{"formula": "Au₂CaSr₂", "sg": "P4/mbm, #127", "case": "calcium-site cadmium (Cd_Ca), 1 in 6", "xc": "r2SCAN+SOC", "remark": "doubtful: it includes the strain energy of another functional's geometry", "energy of substitution [eV]": 0.0}
{"formula": "Ga₂Mo₂C", "sg": "P6₃/mmc, #194", "case": "gallium-site lithium (Li_Ga), 1 in 16", "xc": "DFT-r2SCAN", "energy of substitution [eV]": 1.0}
{"formula": "Ni₃Ta", "sg": "Pm-3n, #223", "case": "nickel-site copper (Cu_Ni), 1 in 24", "xc": "MACE-MPA-0 (machine-learned potential)", "energy of substitution [eV]": 0.5}
{"formula": "Cd4Hg2Se5Te", "sg": "P3m1", "case": "Ga substituting for Hg (site 2 of 2), 1 in 6", "xc": "r2SCAN+D3(BJ)", "remark": "doubtful: it includes the strain energy of another functional's geometry", "energy of substitution [eV]": -0.4}
{"formula": "Sn₅AgSr₂", "sg": "I4mm, #107", "case": "tin-site germanium (Ge_Sn) (8-fold site), 1 in 20", "xc": "DFT-PBEsol", "energy of substitution [eV]": 0.1}
{"formula": "ZnFr₂F₄", "sg": "I4/mmm, #139", "case": "fluorine-site oxygen (O_F) (next to 1 Zn), 1 in 20", "xc": "r2SCAN+D3(BJ)", "remark": "doubtful: it includes the strain energy of another functional's geometry", "energy of substitution [eV]": 4.3}
{"formula": "Al₆WTi", "sg": "C2/m, #12", "case": "titanium-site hafnium (Hf_Ti), 1 in 6", "xc": "DFT-r2SCAN", "energy of substitution [eV]": 0.3}
{"formula": "delta-SnAu", "sg": "P6₃/mmc, #194", "case": "gold-site germanium (Ge_Au), 1 in 16", "xc": "DFT-PBEsol", "energy of substitution [eV]": 0.8}